First-principles data

| Formula | System | Method | Remark | Result |
|---|---|---|---|---|
| transition state for F diffusion into the stepped Ir(211) surface | most weakly held atom of an adsorbed F layer, 9.6 atoms per nm² (7 per cell), remainder left on the surface, between the shallow (≤ 2.15 Å) and deeper (2.15–4.3 Å) minima, both lowest-energy sites | rev-vdW-DF2 | the saddle leads to a state with a displaced host atom | F vibrational frequency (lower of two transverse modes, frozen lattice) 338 1/cm; F vibrational frequency (higher of two transverse modes, frozen lattice) 378 1/cm |
| bare Rh(111) substrate | ordered monolayer of the sulfonic acid C6H6O3S (R-SO3H → RSO3* + ½ H2, R = phenyl), 1-molecule cell, 3.22 molecules/nm² | r2SCAN+rVV10 on rev-vdW-DF2 geometries | this kind of calculation missed its lab check; such changes were mostly too negative | work function shift ΔΦ on coating -2.48 eV |
| clean Ge(111)-2×2 adatom surface | reaction Si3H8(g) → Si2H5* + SiH3* (dissociative adsorption; Si2H5 goes to the Ge rest atom and SiH3 to the Ge adatom) at an adatom and the nearest rest atom (bare Ge and bare Ge), cell cross-section 1.66 nm² parallel to the surface | r2SCAN+rVV10 | - | newly formed Si-Ge bond length in the product (shorter of two) 2.39 Å; newly formed Si-Ge bond length in the product (longer of two) 2.40 Å |
| gaseous NbO | name: niobium monoxide | G0W0@ωB97X-D3(BJ)//ωB97X-D3(BJ) | not checked against measurements | ionisation energy of occupied level 1, counted from the highest, degenerate levels grouped 7.3 eV; ionisation energy of occupied level 2, counted from the highest, degenerate levels grouped 7.7 eV; ionisation energy of occupied level 3, counted from the highest, degenerate levels grouped 12.2 eV; ionisation energy of occupied level 4, counted from the highest, degenerate levels grouped 12.2 eV; ionisation energy of occupied level 5, counted from the highest, degenerate levels grouped 26.7 eV; ionisation energy of occupied level 6, counted from the highest, degenerate levels grouped 39.1 eV |
| Q³ α-cristobalite SiO<sub>2</sub>(101) surface (4.9 SiOH nm⁻²) | band of the O-H stretch of OH bonded to Zr (the 3rd highest in wavenumber of 3 such; one mode per cell) at the reacting site before the step Zr-O-H* + HfCl4 → Zr-O-HfCl3* + HCl (earlier: ZrCl4 binds at O-H and loses Cl as HCl, then H2O replaces the grafted group's Cl with OH, releasing HCl (three times)), cell covering 1.6 square nanometres | DFT-PBEsol | not checked against measurements; rough, from few k-points | I<sub>IR</sub> per cell (in-plane, x + y) 55 km/mol |
| BP (F-43m) with C on 3.12% of the B sites (1.3×10²¹ cm⁻³) | periodic array of neutral dopants, at the undoped r2SCAN lattice, no spin-orbit coupling | TASK on r2SCAN geometries | not checked against measurements | number of conduction electrons per impurity atom 1 |
| amorphous phase of SrTiO<sub>3</sub> | reaction Sr-O + H2 → Sr-H + H-O of one molecule with one Sr-O bond, for cleavage of one typical Sr–O bond of length 2.36 Å, Sr center bound to 8 O, departing O bound to 1 Ti and 3 Sr, angles at O of 102°, 110° and 118° to the bond | r2SCAN on r2SCAN+rVV10 geometries | barely checked against measurements; a learned potential made the glass; other bonds change too; probably about 0.2 eV too low, to judge by coupled cluster on molecules; the search is unsure in glasses with a metal; reducing the cations instead may be far more favourable; includes the molecule's move from another atom, where it may react more easily; the attacked bond doesn't fully break | activation energy relative to the molecule's lowest-energy state next to the bond 1.64 eV |
| Ti substituting for Ni at the (111)[1-10] Σ3 symmetric tilt grain boundary in fluorite-type NiSi<sub>2</sub> | solute swapped for a Ni atom 0.9 Å from the plane of the boundary, one per 0.88 nm² of boundary area | DFT-r2SCAN | not checked against measurements; a lower, rearranged form isn't counted; the solute relaxes over 1 Å off that site | segregation energy from its most stable form, off the lattice sites beside an empty Ni site, in bulk NiSi2 (negative if bound) -0.90 eV |
| gas-phase dissociation Mn(OH)(hfac) → Mn(hfac) + OH | hfac: hexafluoroacetylacetonato | ωB97M-V//ωB97X-D3(BJ) | not checked against measurements | bond dissociation energy D_0 4.39 eV |
| amorphous indium-zinc oxide (1:5 In:Zn) | metal atom (of those within 4 Å) whose 1s level changes most at interstitial H (charge +1) | LAK ΔSCF on r2SCAN geometries | not checked against measurements; a learned potential made the glass; without the cell's charged background, about 0.2 eV higher per unit of positive charge; some sites include a lasting rearrangement of the glass | Zn 2p BE shift vs. the defect-free film's Zn mean (average of 25 Zn sites) 0.19 eV; lowest Zn 2p chemical shift from the mean zinc binding energy in the defect-free film (25 sites where the atom is zinc) -0.37 eV; highest Zn 2p core-level shift among 25 Zn sites, relative to the mean Zn 2p binding energy of the defect-free film 0.87 eV; average Zn 2p binding energy shift of the 3 Zn atoms coordinated by 3 O, with respect to the Zn average in the defect-free film 0.61 eV; average Zn 2p binding energy shift of the 21 Zn atoms coordinated by 4 O, with respect to the Zn average in the defect-free film 0.14 eV |
| amorphous indium-zinc oxide (2:1 In:Zn) | O atom (neighbours In at 2.07 Å (which has 5 O), In at 2.08 Å (6 O), In at 2.08 Å (5 O)), defect-free, melt-quenched sample 5, broadened by 1 eV, energy scale aligned to the experimental peak of ZnO | r2SCAN with a full core hole | such values missed their lab check; a learned potential made the glass | O K-edge absorption threshold (taken at a cross-section of 0.25 Mb) 531.58 eV; absorption-weighted mean photon energy ⟨E⟩ at the O K edge from 528 to 548 eV 538.39 eV; X-ray absorption peak energy E<sub>p</sub> (O K edge, 1st of 4 peaks) 533.5 eV; hν at the 2nd of 4 O K-edge absorption maxima 536.7 eV; O K-edge XAS peak energy E<sub>peak</sub> (3rd of 4) 539.5 eV; oxygen K-edge absorption peak energy (4th of 4 peaks) 544.3 eV |
| Pb monomer on Pt(100) | - | RPBE | the same calculation in r2SCAN+rVV10 missed its lab check on barriers | minimum activation energy for surface diffusion by hopping 0.532 eV; E<sub>a</sub> (exchange mechanism, adatom with surface atom) 0.826 eV |
| interstitial H near the interface of HfO2 on Ga-terminated GaAs(001) | 0.1 Å into the amorphous HfO2 from interface 2, the lower cation-terminated (001) face of GaAs against HfO2, bonded to 1 O at charge +1, bonded to 1 Ga + 1 Hf at charge -1 | DFT-r2SCAN | one site in one model; the H stays a proton, with its electrons on the stack's own atoms; the same calculation in HSE06 missed its lab check | effective electron correlation energy, U_eff, of the defect in charge state 0 -0.96 eV |
| the reaction CH3CH2OH* → CH3CH2O* + H* on Mo(110) precovered with 4.5 N(CH3)2 per nm² | 1.12 nm² cell | harmonic transition-state theory on optB88-vdW//rev-vdW-DF2 | the same calculation in rev-vdW-DF2 missed its lab check on clean surfaces' barriers; the layer rearranges into a higher form than its reference, and a lower one may exist; any barrier to entering the layer is left out | log10 of the reactive uptake coefficient at 300 °C, excluding site blocking by the layer -1.2 |
| aqueous cleavage of the Si-P bond of SiH2(OH)-PH2 (a cluster model of phosphorus-doped silicon) by OH⁻ with N(CH3)4⁺ | 3 additional explicit water molecules, 1 M preassociated etchant, associative pathway | PBE0-D3(BJ)/SMD//B3LYP-D4 | this method missed its lab check | relative Gibbs energy of the pre-reactive complex (25 °C, separated reactants as zero) -20.4 kJ/mol; Gibbs free energy of the first transition state (Si-O bond formation and H transfer) relative to the separated reactants at 25 °C 37.2 kJ/mol; ΔG(INT1, adduct) at 25 °C relative to separated reactants -1.8 kJ/mol; relative Gibbs energy ΔG of INT2 (bond cleaved, incoming group bound to the central atom, 25 °C, separated reactants as zero) -29.8 kJ/mol; G<sub>rel</sub> of the 3rd TS (H transfer, T = 25 °C, zero at separated reactants) -25.9 kJ/mol; ΔG(separated reactants → product complex) at 25 °C -72.1 kJ/mol |
| hexagonal BN | C<sub>N</sub>, at the measured lattice, charge +1, atom: N with 3 B at 1.43 to 1.46 Å, 2.5 Å from the defect | PBEsol ΔSCF on r2SCAN geometries | such values missed their lab check; less sure, as charge may have moved towards the hole | N 1s binding energy shift with respect to the pristine bulk 0.56 eV |